Simulation summary

Q: What does a mean-field microkinetic model on r²SCAN+rVV10//rev-vdW-DF2 (worse than guessing on published processes) give for Mo growth on Mo(110) by thermal ALD with sequential exposures to MoCl4 and AlH3(N(CH3)3) (doses: 10 Pa for 2 s then 100 Pa for 10 s, with 5 s purges) (remark: this model missed its lab check; saturation is unsure, as dense layers rebuild the surface; the cycles deposit an excess of the co-reactant's metal, off the film's composition, with solid C favoured; the co-reactant alone keeps depositing its own metal)?
A: The net growth per cycle of molybdenum at a deposition temperature of 400 °C is 24 atoms/nm².